crystal; space group; method; remark; mixing energy relative to V and Hf in the Im-3m structure [meV per atom]
HfV; Pm-3m; RPA@PBEsol; doubtful: it includes the strain energy of another functional's geometry; 58.62